First-principles data

magnesium acetylide [No. 136] by TPSSh → calculated widest gap near the Fermi level 3.458 eV, calculated gap between filled and empty levels 3.458 eV
stibnite Sb2S3 [Pnma], In substituting for Sb (5-fold site), 1 in 16 by B3PW91 → calculated widest gap near the Fermi level 2.029 eV, calculated gap between filled and empty levels 2.029 eV; vs measured: undoped Sb2S3 (antimonite, Pnma): band gap 1.7 eV
Cd4ZnTe5 [No. 82] by r2SCAN meta-GGA → calculated widest gap near the Fermi level 1.256 eV, calculated gap between filled and empty levels 1.256 eV; vs measured: Cd0.8Zn0.2Te (alloy, F-43m): optical gap 1.57 eV (300 K, transmission cut-on energy, optical transmission)
BiSbOS2 [No. 129] by HSE06+D3(BJ) → calculated widest gap near the Fermi level 0.516 eV, calculated gap between filled and empty levels 0.516 eV
NaAlPb2O6 [No. 146], neutral Al_Pb (site 2 of 2), calculated in a cell of 40 atoms by mBJ (remark: doubtful) → calculated widest gap near the Fermi level 0.570 eV
CaMn2NAs [No. 63], neutral Mn_Ca, calculated in a cell of 30 atoms by HSE06 hybrid DFT → calculated widest gap near the Fermi level 1.432 eV, calculated gap between filled and empty levels 1.432 eV, net spin moment of the cell 5 μB, largest spin moment on one atom 4.240 μB
Cd2AlBiO6 [R3], neutral Bi vacancy, 40-atom cell by GW (G0W0 from HSE06) (remark: doubtful) → calculated widest gap near the Fermi level 1.334 eV, calculated gap between filled and empty levels 1.334 eV
Cs2KIrH6 [No. 225] by HSE06 hybrid DFT → calculated widest gap near the Fermi level 3.959 eV, calculated gap between filled and empty levels 3.959 eV
ScCuSe2 [No. 10], Te_Se (next to 2 Cu and 3 Sc), site fraction 1/16 by r2SCANh+SOC → calculated widest gap near the Fermi level 0.873 eV, calculated gap between filled and empty levels 0.873 eV
VO3 [No. 12] by HSE06+D3(BJ) (remark: doubtful: a hybrid seldom loses a moment, so this one has probably kept a false state from its start) → calculated widest gap near the Fermi level 1.805 eV, calculated gap between filled and empty levels 1.539 eV, largest spin moment on one atom 0.002 μB
Bi2SO6 [No. 15] by HSE06 hybrid DFT → calculated widest gap near the Fermi level 4.065 eV, calculated gap between filled and empty levels 4.065 eV
AgCuCdSnSe4 [I-4], Cl substituting for Se, 1 in 20 by r2SCAN+rVV10 → calculated widest gap near the Fermi level 0.367 eV, calculated gap between filled and empty levels 0.000 eV